DFT results

| compound | space group | functional | remark | ΔE$_{mix}$ vs. P$\bar{4}$3m In$_4$Sb$_3$As and P$\bar{4}$3m Al$_4$Sb$_3$As [meV/atom] |
|---|---|---|---|---|
| Al2In2Sb3As | Cmm2 | r²SCAN | doubtful: it includes the strain energy of another functional's geometry | 9.147 |